We ran PET-OMat-S (machine-learned potential) on the (010) surface plane of C54 TiSi2 (space group Fddd) (10.2 Å thick layer) and found that its surface energy is 1.85 J/m^2.
When the (100) surface plane of matlockite-type BaFCl (6.6 Å thick layer) is calculated with PBE, the surface energy is 0.42 J/m^2.
When the (010) surface plane of LiInSe2 (space group Pna21) (12.8 Å thick layer) is calculated with PBE, the surface energy is 0.34 J/m^2.
We ran PBE on the (110) surface plane of D1a MoNi4 (4.1 Å thick layer) and found that its surface energy is 2.46 J/m^2.
When the (100) surface plane of Cd2HgTe3 (space group I-4m2) (7.1 Å thick layer) is calculated with PBE, the surface energy is 0.19 J/m^2.
When the (100) surface plane of TiSnAs2Te2 (space group Imm2) (7.3 Å thick layer) is calculated with PET-OMAD-S (machine-learned potential), the surface energy is 0.33 J/m^2.
We ran PET-OMat-S (machine-learned potential) on the (11-20) surface plane of Rb2PdC2 (space group P-3m1) (8.2 Å thick layer) and found that its surface energy is 0.29 J/m^2.
We ran PBEsol on the (11-20) surface plane of In3NPSb (space group P3m1) (8.1 Å thick layer) and found that its surface energy is 0.31 J/m^2.
We ran SevenNet-0 (machine-learned potential) on the (010) surface plane of Mg2ZnO3 (space group Immm) (4.3 Å thick layer) and found that its surface energy is 0.82 J/m^2.
When the (110) surface plane of Mn2AuAl (space group Pmmm) (6.7 Å thick layer) is calculated with PBEsol, the surface energy is 1.52 J/m^2.
We ran PBE on the (110) surface plane of LaH3 (space group Fm-3m) (7.8 Å thick layer) (remark: doubtful: it includes the strain energy of another functional's geometry) and found that its surface energy is 0.63 J/m^2.
We ran r2SCAN on the (110) surface plane of LiGaO2 (space group P4/mmm) (8.5 Å thick layer) (remark: doubtful: it includes the strain energy of another functional's geometry) and found that its surface energy is 0.76 J/m^2.
When the (11-20) surface plane of GeSi2C2Sn (space group P3m1) (5.3 Å thick layer) is calculated with PET-OMat-S (machine-learned potential), the surface energy is 0.93 J/m^2.
As measured, Co (Fm-3m) has a mean surface energy of 2.282 J/m² (high temperature, near melting point). We ran SevenNet-0 (machine-learned potential) on the (110) surface plane of Co (space group Fm-3m) (8.7 Å thick layer) and found that its surface energy is 2.25 J/m^2.
When the (110) surface plane of Cu4Zn (space group I4/m) (8.2 Å thick layer) is calculated with RPBE (remark: doubtful: it includes the strain energy of another functional's geometry), the surface energy is 1.33 J/m^2.
We ran PET-MAD-S 1.6 (machine-learned potential) on the (10-10) surface plane of wurtzite MgSe (space group P63mc) (14.6 Å thick layer) and found that its surface energy is 0.50 J/m^2.
We ran PBEsol on the (001) surface of orthorhombic NiGe (space group Pnma) (5.7 Å film) and found that its surface energy is 1.60 J/m^2.
We ran MACE-MPA-0 (machine-learned potential) on the (101) surface of NbNiSi (space group P42/mmc) (9.9 Å film) and found that its surface energy is 1.52 J/m^2.
When the (0001) surface plane of corundum-type In2S3 (8.9 Å thick layer) is calculated with PET-OMAD-S (machine-learned potential), the surface energy is 0.09 J/m^2.
When the (010) surface plane of MgSiP2 (space group Pna21) (4.0 Å thick layer) is calculated with LDA (remark: doubtful: it includes the strain energy of another functional's geometry), the surface energy is 0.84 J/m^2.
We ran r2SCAN on the (100) surface plane of petříčekite (CuSe2) (10.1 Å thick layer) (remark: doubtful: it includes the strain energy of another functional's geometry) and found that its surface energy is 0.49 J/m^2.
We ran PBEsol on the (10-10) surface of ZnNiTe2 (space group P-3m1) (7.3 Å film) and found that its surface energy is 0.37 J/m^2.
When the (11-20) surface plane of In2GaAl2As5 (space group R3m) (4.1 Å thick layer) is calculated with PBEsol+D3(BJ) (remark: doubtful: it includes the strain energy of another functional's geometry), the surface energy is 0.79 J/m^2.
As measured, the (110) surface of ZnSe (F-43m) has a surface energy of 0.6 J/m² ((110) face, fracture energy, fracture experiments). We ran PET-OMAD-S (machine-learned potential) on the (110) surface plane of cubic ZnSe (10.0 Å thick layer) and found that its surface energy is 0.40 J/m^2.